Simulation summary

An In atom (neighbours O at 2.00, 2.06, 2.11 and 2.14 Å; nearest metal Zn at 2.91 Å; 2.48 Å from the defect) at an O vacancy (charge +1; the missing O was bonded to 2 In and 1 Zn; nearest metals Zn at 1.9 Å, In at 2.3 Å, In at 2.5 Å, Ga at 3.1 Å and Ga at 3.8 Å) in amorphous InGaZnO₄ with a low mass density of 5.24 g cm⁻³ was studied in LAK on r²SCAN geometries (remark: not checked against measurements; a learned potential made the glass; the isotropic part lacks core polarization; this form is never the stable one in HSE06), where its isotropic ¹¹⁵In hyperfine coupling equals 51.0 MHz, its principal ¹¹⁵In hyperfine value (smallest in size) equals 47.0 MHz, its principal ¹¹⁵In hyperfine value (middle in size) equals 48.0 MHz and its principal ¹¹⁵In hyperfine value (largest in size) equals 57.0 MHz.